Simulation summary

Compound, Symmetry, Case, Method, Remark, Result
B3Nb, R-3m, -, DFT (r2SCAN), -, formation energy -0.52 eV/atom
PdTa3, Cmmm, pressure: 4 GPa, hybrid DFT (HSE06), -, density of states within about 0.2 eV of the Fermi level 0.775 states/eV per atom; mean Fermi velocity 4.666 10⁵ m/s
zinc blende magnesium selenide, -, -, PET-MAD-S 1.6 (machine-learned potential), -, longitudinal speed of sound in a polycrystal 4.653 km/s; transverse speed of sound in a polycrystal 2.315 km/s; elastic Debye temperature 259.8 K
Cu7Ge, Fm-3m, -, DFT (LDA), doubtful, density of states within about 0.2 eV of the Fermi level 0.283 states/eV per atom
SrAuAl2Ge, I4mm, -, DFT (PBEsol), -, volume 20.6 Å³/atom
Al2Cu3PdZr2, P3m1, -, MACE-MPA-0 (machine-learned potential), -, elastic constant C44 57.42 GPa; Poisson's ratio (Hill average) 0.305; longitudinal speed of sound in a polycrystal 5.499 km/s; transverse speed of sound in a polycrystal 2.910 km/s; elastic Debye temperature 383.5 K
Co2PdPt, Pmmm, -, DFT (r2SCAN), -, density of states within about 0.2 eV of the Fermi level 0.780 states/eV per atom; mean Fermi velocity 3.908 10⁵ m/s; spin polarisation near the Fermi level -59.60 %; largest spin moment on one atom 2.157 μB; orbital moment of the most magnetic element 0.089 μB
BrCaCsO6Sr, R3, with the lattice vectors of CsSrCaO6I, hybrid DFT (HSE06), doubtful, hole mass (harmonic mean over directions) 4.851 m_e